Computed values

Crystal & Symmetry & System & Theory & Long-time local moment m_z (frontier-band DMFT, PM phase) [μ_B] \\
\hline
MgVO3 & Pnma & bands: r2scan, kelvin: 600 & r²SCAN+DMFT on the frontier bands at 600 K, paramagnetic & 1 \\